Task: estimate the r²SCAN on HSE06 geometries result for the platinum interstitial in 4H-SiC (4H polytype, charge -1, spin 1/2, about C1 symmetry, nucleus: C with 3 Si at 1.79 to 1.91 Å and 1 Pt at 2.02 Å, 2.39 Å from the atom with the most spin).
Answer: net spin on the atom (in its Voronoi cell) 0.086 electrons